Calculated properties

At the r2SCAN molecular dynamics level, the recoil ejection of H2O from the surface of rearranged amorphous SiO2 with OH, then modified by adding 4.1 HF per nm² (1.048 eV recoil of H2O as a whole along the outward surface normal, no covalent bonds to the surface, H outermost, 1.45 nm² cell, 0 K, single trajectory) (remark: may be off, as the trajectory didn't conserve energy well; a learned potential made the glass) shows a F_restoring on H2O at t = 143.8 fs of 0.10 eV/Å.